Computed values

Ga6Te2SSe3 (P321, #150) by revPBE+D3(BJ) (remark: doubtful: it includes the strain energy of another functional's geometry) => excess enthalpy over a mechanical mixture of P-6m2 Ga2TeSe and P-6m2 Ga2SSe -6.542 meV atom⁻¹